Calculated properties

| compound | space group | functional | result |
|---|---|---|---|
| Y₅Sb₄S | I4/m | r²SCAN+rVV10 | elastic tensor component C16 19.8 GPa |
| Y₃Pd₂Ag₃ | P-62m | r²SCAN | color coordinate L* 76; a* 3; CIELAB yellow-blue coordinate b* 4; metric chroma C*_ab 5 |
| AgZr₂Se₄ | Fd-3m | r²SCAN+rVV10 | number of electrons in occupied 4d states per Ag atom 9.8; normalized first moment of the occupied Ag 4d projected density of states about E_F -4.75 eV; number of electrons in occupied 4d states per Zr atom 2.7; number of electrons in occupied 4p states per Se atom 4.6; normalized first moment of the occupied Se 4p projected density of states about E_F -4.05 eV |
| Ba₂In₂Bi₂P | C2/m | r²SCAN+rVV10 | density of states at the Fermi energy 0.26 per eV per atom |
| Cu₇Ag | C2/m | r²SCAN | Cu 3d partial density of states at the Fermi level per eV per Cu atom 0.089; Ag 4d partial density of states at the Fermi level per eV per Ag atom 0.053 |
| NH₄InCl₄ | I4₁/a | r²SCAN+rVV10 | distance to the convex hull 8 meV per atom; cohesive energy of the solid 3.20 eV/atom; D_calc 2.51 g/cc |
| NaAsBr₄ | C2/c | r²SCAN+rVV10 shifted to the HSE06 gap | E_onset (direct absorption, α = 1/μm) 3.55 eV; calculated energy difference ΔE (absorption onset minus band gap) 0.05 eV; E_onset (direct absorption, α = 10/μm) 3.70 eV; coefficient of direct absorption for 589 nm light 0.00 per μm; photovoltaic efficiency limit of a 0.5 μm film from direct optical transitions 1.0 % |
| La₄Ir₂Au₅ | P2/m | r²SCAN | mean Bader effective charge Q_B of La 1.60 e; mean Bader effective charge Q_B of Ir -1.15 e; mean Bader effective charge Q_B of Au -0.82 e |
| SiS₂ | I2₁2₁2₁ | r²SCAN | energy separation ΔE to the next valence band 0.05 eV |
| Ti₃Au₂Ga | P4/mmm | r²SCAN | Ti 3d partial density of states at the Fermi level per eV per Ti atom 0.85; Au 5d partial density of states at the Fermi level per eV per Au atom 0.12; Ga 4s partial density of states at the Fermi level per eV per Ga atom 0.015; Ga 4p partial density of states at the Fermi level per eV per Ga atom 0.13 |
| Ta₁₄NbRu | Cmmm | r²SCAN | density of states at the Fermi energy 1.04 per eV per atom |
| Sn2Bi | Fmmm | r²SCAN+rVV10 | Im ε_inter at ħω = 3 eV 5.8; Im ε_inter at ħω = 5 eV 2.4 |
| LaPd₇ | Fm-3m | r²SCAN | Im ε_inter at ħω = 0.5 eV 103; Im ε_inter at ħω = 0.75 eV 66; Im ε_inter at ħω = 1 eV 42; Im ε_inter at ħω = 1.25 eV 22; Im ε_inter at ħω = 1.5 eV 18; Im ε_inter at ħω = 2 eV 12 |
| C₂H₄N₃O₄PZn | Pca2₁ | r²SCAN+rVV10 | average Bader volume of Zn 11.2 Å^3; average Bader volume of C 8.3 Å^3; average Bader volume of P 2.8 Å^3; average Bader volume of O 16.4 Å^3; average Bader volume of N 15.1 Å^3; average Bader volume of H 3.5 Å^3 |
| Ti6PdSb2 | P-62m | r²SCAN | Im ε_inter at ħω = 0.5 eV 50; Im ε_inter at ħω = 0.75 eV 42; Im ε_inter at ħω = 1 eV 40; Im ε_inter at ħω = 1.25 eV 39; Im ε_inter at ħω = 1.5 eV 28; Im ε_inter at ħω = 2 eV 21 |
| Pt₃Ge | Cmcm | r²SCAN | average Bader volume of Pt 17.2 Å^3; average Bader volume of Ge 11.5 Å^3 |
| Ba₂MgIn₂ | C2/m | r²SCAN | number of electrons in occupied 5p states per Ba atom 6.0; normalized first moment of the occupied Ba 5p projected density of states about E_F -14.12 eV; number of electrons in occupied 5s states per In atom 1.5; normalized first moment of the occupied In 5s projected density of states about E_F -5.23 eV; number of electrons in occupied 5p states per In atom 3.1; normalized first moment of the occupied In 5p projected density of states about E_F -1.27 eV |
| Ca6Ni5O15 | P21 | r²SCAN+U | elastic tensor component C44 46.2 GPa; elastic tensor component C55 84.5 GPa; elastic tensor component C66 61.0 GPa; elastic tensor component C15 -12.3 GPa; elastic tensor component C25 -0.2 GPa; elastic tensor component C35 -26.9 GPa |
| InTaVO₆ | C2/c | r²SCAN+U shifted to the HSE06 gap | refractive index n for 589 nm light polarised at 15° to the c axis 2.15; n_b(589 nm) 2.31; refractive index at 589 nm for light polarized at 16° to a 2.38 |
| Sr4BiAsI2 | P2/m | r²SCAN+rVV10 | effective mass of holes in the b direction 0.31 m_e; hole effective mass along a direction 11° from [101] 3.5 m_e; hole effective mass along a direction 12° from [10−1] 14 m_e |
| inverse spinel NiCo₂O₄ | Imma | r²SCAN+U | elastic tensor component C11 358 GPa; elastic tensor component C12 139 GPa; elastic tensor component C13 151 GPa; elastic tensor component C22 397 GPa; elastic tensor component C23 192 GPa; elastic tensor component C33 235 GPa |
| Lu₂NiSn₆ | Cmmm | r²SCAN | Im ε_inter at ħω = 3 eV 18; Im ε_inter at ħω = 5 eV 7.5 |
| GaZr5S8 | C2/m | r²SCAN | shear elastic modulus 28.8 GPa; Young's modulus E 73.3 GPa; Poisson's ratio 0.27; D_calc 4.22 g/cc; bulk modulus of elasticity 52.4 GPa; universal anisotropy 0.64 |
| Ba3Pd7In2 | R-3m | r²SCAN | number of electrons in occupied 5p states per In atom 2.2; normalized first moment of the occupied In 5p projected density of states about E_F -3.12 eV |